Q: What does r2SCAN give for Ho2Si2O7 (P21/c)?
A: The enthalpy of formation is -3.50 eV atom⁻¹.

Q: What does r²SCAN+rVV10 give for BaCa3Se2Te2 (P4/nmm)?
A: The enthalpy of formation is -2.10 eV atom⁻¹.

Q: What does r²SCAN+U+rVV10 give for the copper oxide Cu7O8 (C2/m)?
A: The enthalpy of formation is -0.69 eV atom⁻¹.

Task: estimate the r2SCAN result for the technetium phosphide TcP (Pnma).
Answer: enthalpy of formation -0.63 eV atom⁻¹

Q: What does r²SCANh give for As32Ge8RuSi7Zn16 (P-4)?
A: The enthalpy of formation is -0.26 eV atom⁻¹.

Q: What does r2SCAN give for the magnesium oxide MgO (P63/mmc)?
A: The enthalpy of formation is -2.93 eV atom⁻¹.
Experimentally, MgO (Fm-3m) has a formation enthalpy of -601.6 kJ/mol, or -3.118 eV/atom.

Task: estimate the r2SCAN result for the beryllium rhenium nitride BeRe3N6 (Cmc21).
Answer: enthalpy of formation -0.16 eV atom⁻¹

Task: estimate the r2SCAN result for cubic perovskite O3PaRb.
Answer: enthalpy of formation -3.36 eV atom⁻¹

Task: estimate the r²SCAN+rVV10 result for Be8Hg30PbSe40Tc (P1).
Answer: enthalpy of formation -0.34 eV atom⁻¹

Q: What does LDA give for the yttrium carbide Y2C (R-3m)?
A: The enthalpy of formation is -0.33 eV atom⁻¹.

Task: estimate the r2SCAN result for the calcium cobalt germanide CaCoGe3 (Pm-3n).
Answer: enthalpy of formation -0.33 eV atom⁻¹

Task: estimate the r²SCAN+rVV10 result for LiCuNi2V2O8 (C2/m).
Answer: enthalpy of formation -1.99 eV atom⁻¹

Q: What does r2SCAN give for the molybdenum gallium boride Mo2GaB2 (Cmmm)?
A: The enthalpy of formation is -0.31 eV atom⁻¹.

Task: estimate the r2SCAN result for Ba2HfTaO6 (P-3m1).
Answer: enthalpy of formation -3.39 eV atom⁻¹

Q: What does r²SCAN+rVV10 give for the cerium thorium oxide CeThO4 (P-3m1)?
A: The enthalpy of formation is -3.94 eV atom⁻¹.

Task: estimate the r2SCAN result for the ruthenium hafnium germanide Ru2HfGe (Fm-3m).
Answer: enthalpy of formation -0.69 eV atom⁻¹

Q: What does r2SCAN give for Ge2O7Tb2 (C2/m)?
A: The enthalpy of formation is -2.83 eV atom⁻¹.

Q: What does r2SCAN give for cubic BiKO3 (Pn-3)?
A: The enthalpy of formation is -1.28 eV atom⁻¹.

Task: estimate the HSE06 result for CaLaAlSiN4 (P21).
Answer: enthalpy of formation -1.34 eV atom⁻¹

Task: estimate the r²SCAN+rVV10 result for the Mg-Zr-Bi compound MgZr3Bi2 (P-4m2).
Answer: enthalpy of formation -0.30 eV atom⁻¹

Task: estimate the r2SCAN result for Ruddlesden-Popper Ba2O4Sn.
Answer: enthalpy of formation -2.61 eV atom⁻¹

Task: estimate the r2SCAN result for the Ca-La-Pd compound Ca4LaPd3 (I4/mcm).
Answer: enthalpy of formation -0.58 eV atom⁻¹

Q: What does r2SCAN give for Mo4PdAuN2 (P2/m)?
A: The enthalpy of formation is -0.26 eV atom⁻¹.

Q: What does r²SCAN+rVV10 give for Sr3PbSe4 (I4/mmm)?
A: The enthalpy of formation is -1.96 eV atom⁻¹.